Relaxed structures from a DFT study of Be on Al's site next to a vacancy of N in AlN (P63mc)

They can include metastable forms, forms that only their symmetry keeps from distorting, and reference structures, such as a clean host or a free molecule. Many lattices were held, and may come from another functional. Learned potentials proposed many of the starting structures, and made any amorphous part.

A supercell with the defect (35 Al, 1 Be and 35 N atoms), relaxed in r2SCAN:
71
Lattice="-7.7678 -2.6908 -4.9789 7.7678 2.6908 -4.9789 4.6607 -8.0725 4.9789" pbc="T T T"
N 1.555 -0.893 -8.053
N -1.557 -0.884 -8.046
Al -0.005 -1.788 -7.461
N -1.555 -4.474 -5.569
N 1.549 -4.487 -5.572
N 4.647 -4.496 -5.569
N -3.126 -1.765 -5.572
N -0.017 -1.777 -5.559
N 3.107 -1.797 -5.563
N 4.661 0.889 -5.569
Al 1.549 -6.28 -4.973
Al 4.642 -6.289 -4.974
Al -3.112 -3.575 -4.98
Al 0.002 -3.579 -4.973
Al 3.096 -3.591 -4.971
Al -1.575 -0.85 -4.968
Al 1.549 -0.893 -4.979
Al 4.669 -0.909 -4.98
Al 6.217 1.789 -4.974
N -4.654 -6.271 -3.077
N -1.556 -6.28 -3.075
N 1.527 -6.294 -3.064
N 4.645 -6.281 -3.074
N 7.766 -6.262 -3.104
N -3.104 -3.583 -3.078
N 0.012 -3.597 -3.067
N 3.104 -3.599 -3.069
N 6.229 -3.593 -3.104
N -1.552 -0.899 -3.071
N 1.553 -0.9 -3.078
N 4.663 -0.9 -3.079
N 7.769 -0.891 -3.07
Al -3.114 -7.18 -2.489
Al -0.02 -7.188 -2.479
Al 6.208 -7.168 -2.496
Al -4.66 -4.483 -2.486
Al -1.548 -4.483 -2.492
Al 4.667 -4.487 -2.492
Al 7.804 -4.463 -2.53
Al -3.107 -1.788 -2.495
Al 0 -1.802 -2.483
Al 3.105 -1.8 -2.49
Al 6.221 -1.793 -2.494
Al 9.323 -1.799 -2.504
Al 4.663 0.898 -2.492
Al 3.081 -7.161 -2.441
Al 1.557 -4.513 -2.44
N -1.572 -9.876 -0.59
N 6.214 -7.171 -0.595
N -1.534 -4.513 -0.593
N 4.676 -4.476 -0.593
N 7.775 -4.481 -0.613
N 10.864 -4.49 -0.595
N 0.002 -1.817 -0.58
N 3.107 -1.792 -0.59
N 3.063 -7.119 -0.546
N 1.581 -4.549 -0.545
Al -0.031 -8.947 -0.027
Al -1.548 -6.316 -0.026
Al 4.66 -6.272 -0.002
Al 7.769 -6.273 -0.011
Al 0.031 -3.63 0.012
Al 3.114 -3.59 0
Al 6.225 -3.584 -0.009
Al 1.55 -0.909 0.006
Be 1.884 -6.086 0.155
N 1.577 -6.263 1.834
N 4.665 -6.277 1.9
N 7.762 -6.283 1.903
Al 3.099 -7.172 2.473
Al 6.204 -7.183 2.489

A supercell with the defect (35 Al, 1 Be and 35 N atoms), relaxed in HSE06:
71
Lattice="-7.7678 -2.6908 -4.9789 7.7678 2.6908 -4.9789 4.6607 -8.0725 4.9789" pbc="T T T"
N 1.555 -0.893 -8.052
N -1.557 -0.884 -8.046
Al -0.005 -1.788 -7.461
N -1.555 -4.474 -5.569
N 1.549 -4.487 -5.573
N 4.647 -4.495 -5.568
N -3.126 -1.764 -5.572
N -0.017 -1.777 -5.559
N 3.107 -1.796 -5.563
N 4.662 0.889 -5.569
Al 1.549 -6.28 -4.973
Al 4.642 -6.289 -4.975
Al -3.112 -3.576 -4.98
Al 0.002 -3.578 -4.973
Al 3.096 -3.591 -4.971
Al 1.549 -0.893 -4.979
Al 4.669 -0.908 -4.98
Al -1.575 -0.849 -4.968
Al 6.218 1.79 -4.974
N -4.653 -6.271 -3.077
N -1.555 -6.281 -3.075
N 1.527 -6.294 -3.064
N 4.645 -6.281 -3.073
N 7.766 -6.262 -3.104
N -3.104 -3.583 -3.078
N 0.013 -3.597 -3.067
N 3.103 -3.599 -3.069
N 6.23 -3.593 -3.104
N -1.552 -0.899 -3.071
N 1.553 -0.9 -3.077
N 4.664 -0.9 -3.078
N 7.769 -0.891 -3.07
Al -3.114 -7.18 -2.489
Al -0.019 -7.188 -2.482
Al 6.208 -7.167 -2.496
Al -4.66 -4.483 -2.486
Al -1.547 -4.483 -2.492
Al 4.667 -4.487 -2.492
Al 7.804 -4.462 -2.529
Al -3.107 -1.788 -2.495
Al 0 -1.801 -2.483
Al 3.105 -1.8 -2.49
Al 6.221 -1.793 -2.494
Al 9.324 -1.8 -2.505
Al 4.663 0.898 -2.493
Al 3.081 -7.161 -2.44
Al 1.557 -4.514 -2.44
N -1.571 -9.876 -0.589
N 6.213 -7.171 -0.595
N -1.534 -4.514 -0.592
N 4.676 -4.476 -0.593
N 7.775 -4.481 -0.613
N 10.865 -4.49 -0.596
N 0.002 -1.818 -0.58
N 3.107 -1.793 -0.589
N 3.06 -7.118 -0.545
N 1.581 -4.551 -0.544
Al -0.031 -8.949 -0.025
Al -1.549 -6.315 -0.025
Al 4.658 -6.271 -0.002
Al 7.768 -6.273 -0.011
Al 0.031 -3.63 0.012
Al 3.114 -3.591 0
Al 6.225 -3.583 -0.01
Al 1.55 -0.909 0.006
Be 1.88 -6.089 0.154
N 1.577 -6.263 1.832
N 4.666 -6.277 1.9
N 7.762 -6.282 1.903
Al 3.099 -7.171 2.472
Al 6.204 -7.182 2.49

A supercell with the defect (35 Al, 1 Be and 35 N atoms), relaxed in PBEsol:
71
Lattice="-7.7678 -2.6908 -4.9789 7.7678 2.6908 -4.9789 4.6607 -8.0725 4.9789" pbc="T T T"
N 1.555 -0.892 -8.052
N -1.557 -0.883 -8.046
Al -0.005 -1.787 -7.462
N -1.555 -4.474 -5.568
N 1.55 -4.488 -5.574
N 4.652 -4.495 -5.568
N -3.127 -1.764 -5.572
N -0.017 -1.776 -5.558
N 3.107 -1.797 -5.563
N 4.661 0.888 -5.568
Al 1.548 -6.28 -4.972
Al 4.642 -6.289 -4.975
Al -3.113 -3.575 -4.98
Al 0.004 -3.578 -4.974
Al 3.099 -3.592 -4.972
Al -1.575 -0.851 -4.969
Al 1.55 -0.893 -4.98
Al 4.67 -0.91 -4.981
Al 6.217 1.79 -4.975
N -4.654 -6.273 -3.077
N -1.553 -6.281 -3.071
N 1.527 -6.294 -3.064
N 4.643 -6.282 -3.073
N 7.766 -6.26 -3.104
N -3.105 -3.584 -3.077
N 0.014 -3.597 -3.067
N 3.103 -3.6 -3.069
N 6.23 -3.594 -3.105
N -1.552 -0.9 -3.071
N 1.553 -0.899 -3.077
N 4.664 -0.9 -3.078
N 7.769 -0.891 -3.07
Al -3.114 -7.18 -2.489
Al -0.016 -7.186 -2.466
Al 6.209 -7.166 -2.497
Al -4.66 -4.484 -2.487
Al -1.547 -4.482 -2.493
Al 4.668 -4.487 -2.494
Al 7.804 -4.463 -2.527
Al -3.109 -1.788 -2.495
Al 0 -1.801 -2.484
Al 3.105 -1.8 -2.491
Al 6.221 -1.795 -2.494
Al 9.323 -1.801 -2.506
Al 4.663 0.898 -2.493
Al 3.081 -7.162 -2.441
Al 1.557 -4.514 -2.44
N -1.569 -9.872 -0.588
N 6.212 -7.17 -0.594
N -1.532 -4.513 -0.592
N 4.675 -4.477 -0.592
N 7.775 -4.48 -0.613
N 10.864 -4.49 -0.597
N 0.003 -1.817 -0.579
N 3.106 -1.795 -0.589
N 3.052 -7.119 -0.544
N 1.577 -4.559 -0.544
Al -0.028 -8.935 -0.029
Al -1.535 -6.319 -0.029
Al 4.654 -6.272 -0.003
Al 7.768 -6.272 -0.009
Al 0.032 -3.629 0.011
Al 3.111 -3.594 -0.001
Al 6.225 -3.584 -0.007
Al 1.551 -0.907 0.005
Be 1.869 -6.095 0.15
N 1.573 -6.265 1.826
N 4.664 -6.277 1.899
N 7.762 -6.28 1.906
Al 3.097 -7.171 2.47
Al 6.204 -7.181 2.489

A supercell with the defect (35 Al, 1 Be and 35 N atoms), relaxed in RPBE:
71
Lattice="-7.7678 -2.6908 -4.9789 7.7678 2.6908 -4.9789 4.6607 -8.0725 4.9789" pbc="T T T"
N 1.556 -0.891 -8.052
N -1.557 -0.883 -8.047
Al -0.004 -1.787 -7.462
N -1.555 -4.475 -5.568
N 1.552 -4.489 -5.573
N 4.655 -4.495 -5.568
N -3.128 -1.761 -5.571
N -0.018 -1.776 -5.559
N 3.108 -1.797 -5.563
N 4.659 0.888 -5.568
Al 1.547 -6.281 -4.969
Al 4.642 -6.289 -4.975
Al -3.114 -3.574 -4.981
Al 0.004 -3.579 -4.975
Al 3.101 -3.592 -4.972
Al -1.576 -0.851 -4.969
Al 1.55 -0.892 -4.98
Al 4.671 -0.912 -4.981
Al 6.217 1.79 -4.976
N -4.654 -6.273 -3.077
N -1.552 -6.282 -3.068
N 1.524 -6.295 -3.06
N 4.642 -6.283 -3.072
N 7.766 -6.258 -3.108
N -3.104 -3.584 -3.077
N 0.015 -3.596 -3.068
N 3.103 -3.6 -3.068
N 6.232 -3.595 -3.109
N -1.552 -0.9 -3.07
N 1.554 -0.898 -3.077
N 4.664 -0.901 -3.078
N 7.769 -0.891 -3.069
Al -3.113 -7.181 -2.489
Al 6.209 -7.165 -2.499
Al -4.66 -4.484 -2.487
Al -1.546 -4.482 -2.492
Al 4.669 -4.487 -2.495
Al 7.803 -4.463 -2.527
Al -3.11 -1.787 -2.496
Al 0 -1.801 -2.484
Al 3.105 -1.801 -2.491
Al 6.222 -1.796 -2.496
Al 9.323 -1.803 -2.507
Al 4.663 0.898 -2.493
Al -0.016 -7.186 -2.449
Al 3.08 -7.163 -2.441
Al 1.556 -4.514 -2.441
N -1.568 -9.869 -0.588
N 6.212 -7.169 -0.594
N -1.529 -4.516 -0.592
N 4.676 -4.476 -0.593
N 7.775 -4.48 -0.613
N 10.863 -4.489 -0.597
N 0.003 -1.816 -0.579
N 3.106 -1.795 -0.589
N 3.047 -7.12 -0.545
N 1.575 -4.562 -0.544
Al -0.029 -8.923 -0.035
Al -1.524 -6.325 -0.034
Al 4.652 -6.273 -0.005
Al 7.767 -6.27 -0.006
Al 0.032 -3.629 0.011
Al 3.11 -3.595 -0.002
Al 6.226 -3.585 -0.004
Al 1.552 -0.905 0.005
Be 1.865 -6.097 0.148
N 1.57 -6.267 1.822
N 4.662 -6.278 1.898
N 7.762 -6.278 1.91
Al 3.095 -7.171 2.469
Al 6.203 -7.18 2.49
